At the ωB97X-D3(BJ) level, the pre-reactive complex for gas-phase ligand exchange between CuCl and Si$_2$H$_6$ to form CuH and SiH$_3$SiH$_2$Cl (S = 0) shows a r_Si–Cl (bond formed during the reaction) of 4.33 Å and a Si–Cl Mayer BO (bond made in the reaction) of 0.02.

According to ωB97X-D3(BJ), the addition channel of the gas-phase MoOCl$_4$ + SiH$_2$Cl$_2$ reaction leading to Mo(SiH$_2$ClO)Cl$_5$ has an internuclear distance R(Si-Cl) of the ruptured bond in the reaction product of 3.78 Å, a product Mayer bond order for the broken silicon–chlorine bond of 0.00, a r_Mo–Cl (new bond, product geometry) of 2.29 Å, a product Mayer bond order for the newly created Mo–Cl bond of 1.15, a r_Si–O (new bond, product geometry) of 1.69 Å and a product Mayer bond order for the newly created Si–O bond of 0.88.

At the ωB97X-D3(BJ) level, the prereaction complex for MoCl$_5$(g) + Si(NH$_2$)$_4$(g) → Mo(NH$_2$)Cl$_4$(g) + SiCl(NH$_2$)$_3$(g) (doublet; second reactant: a molecular model of an amino group; surface modeled: silicon nitride) shows a r_Si–Cl (bond formed during the reaction) of 3.36 Å and a Si–Cl Mayer BO (bond made in the reaction) of 0.05.

At the ωB97X-D3(BJ) level, gaseous SiCl2(NCO) (name: dichloro(isocyanato)silicon) shows a center–ligand internuclear distance R(Si–Cl) of 2.040 Å, a Si-N internuclear distance of 1.702 Å, an angle subtended at Si by two Cl atoms of 109 °, a smallest Cl–Si–N bond angle of 108 ° and a maximum Cl-Si-N angle of 109 °.

According to B3LYP-D4/C-PCM, Si(OSiH$_3$)(OH)$_2$-Cl with aqueous solvation (reactant, before attack at the bond written as a dash) has a Si–Cl(leaving group) distance of 2.074 Å.

At the ωB97X-D3(BJ) level, the transition state of the gas-phase reaction HfCpCl3 + Si(OH)(OSiH3)3 → HfCp(OH)Cl2 + SiCl(OSiH3)3 (singlet path; second reactant: a molecular model of a lone silanol; surface modeled: silica) (remark: another of the model's groups binds in the highest saddle, which may lie too low) shows a length of the forming Si–Cl bond of 2.16 Å and a MBO(Si···Cl) for the bond being formed of 0.85.

At the B3LYP-D4/C-PCM level, the second transition state in the aqueous cleavage of the Si-Cl bond of SiH2(SiH3)-Cl (a cluster model of silicon after a halogen's etch) by water (helped by HF) (3 further explicit waters, etchant at 1 mol/L, associative path; at this point: Si-Cl breaks and H transfer) shows a Si–Cl(leaving group) distance of 2.690 Å and a modulus of the imaginary frequency ω$_i$ of 496 cm^-1.

At the B3LYP-D4/C-PCM level, the first transition state in the aqueous cleavage of the Si-Cl bond of Si(SiH3)3-Cl (a cluster model of silicon after a halogen's etch) by H3PO4 (3 further explicit waters, etchant at 1 mol/L, associative path; at this point: Si-O forms) shows a Si–Cl(leaving group) distance of 2.304 Å, a modulus of the imaginary frequency ω$_i$ of 60 cm^-1, a length of the forming Si–O bond of 2.208 Å and an attack angle relative to the bond to the leaving group of 178 °.

According to ωB97X-D3(BJ), the entrance-channel complex of SiCl$_3$(CH$_2$CH$_2$CH$_3$)(g) + Si(OH)(OSiH$_3$)$_3$(g) → Si(OSiH$_3$)$_3$(OSiCl$_2$(CH$_2$CH$_2$CH$_3$))(g) + HCl(g) (singlet; second reactant: a molecular model of a lone silanol; surface modeled: silica) has a r(Si–Cl) of the scissile bond of 2.05 Å, a bond order (Mayer) of the Si–Cl bond broken on going from reactants to products of 1.16, a r(H–O) of the scissile bond of 0.96 Å, a bond order (Mayer) of the H–O bond broken on going from reactants to products of 0.92, a r_Si–O (bond formed during the reaction) of 3.58 Å and a Si–O Mayer BO (bond made in the reaction) of 0.03.

According to ωB97X-D3(BJ), the transition state (TS) of SiCl$_3$(CH$_2$CH$_2$CH$_3$)(g) + cyclo[OSiH$_2$OSiH$_2$OSiH$_2$OSiH$_2$](g) → SiCl$_2$(CH$_2$CH$_2$CH$_3$)(OSiH$_2$OSiH$_2$OSiH$_2$OSiH$_2$Cl)(g) (singlet path; second reactant: a molecular model of a siloxane ring of four Si; surface modeled: silica) has a length of the forming Si–Cl bond of 2.35 Å and a MBO(Si···Cl) for the bond being formed of 0.65.

At the ωB97X-D3(BJ) level, the SiCl$_2$(NH$_2$)(CH$_2$CH$_2$CH$_3$)···SiCl(OSiH$_3$)$_3$ product complex formed from SiCl$_3$(CH$_2$CH$_2$CH$_3$) and Si(NH$_2$)(OSiH$_3$)$_3$ in the gas phase (singlet; second reactant: a molecular model of an amino group on oxide; surface modeled: silicon oxynitride) shows a r(Si–Cl) of the scissile bond of 5.14 Å, a bond order (Mayer) of the Si–Cl bond broken on going from reactants to products of 0.00, a r(Si–N) of the scissile bond of 3.86 Å, a bond order (Mayer) of the Si–N bond broken on going from reactants to products of 0.00, a r_Si–N (bond formed during the reaction) of 1.70 Å and a Si–N Mayer BO (bond made in the reaction) of 1.27.

According to ωB97X-D3(BJ), the gas-phase oxidative addition RhCp + SiH2Cl2 → Rh(SiH2Cl)CpCl has an internuclear distance R(Si-Cl) of the ruptured bond in the reaction product of 2.92 Å, a product Mayer bond order for the broken silicon–chlorine bond of 0.11, a r_Rh–Si (new bond, product geometry) of 2.31 Å, a product Mayer bond order for the newly created Rh–Si bond of 0.90, a r_Rh–Cl (new bond, product geometry) of 2.26 Å and a product Mayer bond order for the newly created Rh–Cl bond of 0.84.

At the ωB97X-D3(BJ) level, the gas-phase oxidative addition Ir(C2H4)Cp + SiH2Cl2 → Ir(SiH2Cl)(C2H4)CpCl shows an internuclear distance R(Si-Cl) of the ruptured bond in the reaction product of 2.82 Å, a product Mayer bond order for the broken silicon–chlorine bond of 0.18, a r_Ir–Si (new bond, product geometry) of 2.33 Å, a product Mayer bond order for the newly created Ir–Si bond of 0.81, a r_Ir–Cl (new bond, product geometry) of 2.35 Å and a product Mayer bond order for the newly created Ir–Cl bond of 0.74.

According to ωB97X-D3(BJ), the exchange reaction SiCl$_4$(g) + SiH$_2$I$_2$(g) → SiCl$_3$I(g) + SiH$_2$ClI(g) has a Si–Cl interatomic distance for the bond that reacts in the first reactant of 2.02 Å, a Mayer bond order in reactant 1 of the Si–Cl bond involved in the reaction of 1.25, an atomic charge of Si in the first reactant from Hirshfeld population analysis of 0.34 e, an internuclear distance of the reacting Si–I bond in the second reactant of 2.41 Å, a Mayer bond order in reactant 2 of the Si–I bond involved in the reaction of 1.18 and a Hirshfeld partial charge on the Si atom of the second reactant of 0.24 e.

According to ωB97X-D3(BJ), the transition state of the gas-phase ligand exchange MoCl4 + SiH2I2 → MoCl3I + SiH2ClI (triplet path) has a length of the forming Si–Cl bond of 2.30 Å and a MBO(Si···Cl) for the bond being formed of 0.70.

At the ωB97X-D3(BJ) level, the gas-phase ligand-exchange TS for SiCl$_4$ + AlH$_3$ → SiHCl$_3$ + AlH$_2$Cl (singlet PES, step 1/2) shows a r(Si–Cl) of the scissile bond of 2.11 Å, a bond order (Mayer) of the Si–Cl bond broken on going from reactants to products of 0.95, a r(Al–H) of the scissile bond of 1.61 Å, a bond order (Mayer) of the Al–H bond broken on going from reactants to products of 0.70, a r_Si–H (bond formed during the reaction) of 2.10 Å and a Si–H Mayer BO (bond made in the reaction) of 0.23.